{"formula": "Ba6Bi3N2", "sg": "I4/mmm, no. 139", "xc": "r2SCAN+rVV10", "E_f [eV atom⁻¹]": -0.82}
{"formula": "Ni2In-type strontium dihydride", "experimental value": "SrH2 (α, PbCl2 type, Pnma): formation enthalpy = -177 kJ/mol (298 K)", "xc": "SCAN", "E_f [eV atom⁻¹]": -0.62}
{"formula": "Ir7Ga", "sg": "Fm-3m", "xc": "PET-MAD-S 1.6 (machine-learned potential)", "E_f [eV atom⁻¹]": -0.07}
{"formula": "germanium(II) selenide (GeSe)", "sg": "Pm-3m, no. 221", "experimental value": "GeSe (Pnma): formation enthalpy = -50.3 kJ/mol (298.15 K)", "xc": "WC", "E_f [eV atom⁻¹]": 0.07}
{"formula": "Bi4S2SeTe3", "sg": "Imm2, no. 44", "xc": "r²SCAN", "E_f [eV atom⁻¹]": -0.05}
{"formula": "SnReMoS6", "sg": "P3m1, no. 156", "xc": "PET-OMat-S (machine-learned potential)", "remark": "doubtful: it includes the strain energy of another functional's geometry", "E_f [eV atom⁻¹]": -0.29}
{"formula": "ZnNb2Se6", "sg": "C2/m, no. 12", "xc": "r2SCAN+rVV10", "E_f [eV atom⁻¹]": -0.74}
{"formula": "Mg3Cd2ZnSe6", "sg": "P-4m2, no. 115", "xc": "BEEF-vdW", "E_f [eV atom⁻¹]": -0.96}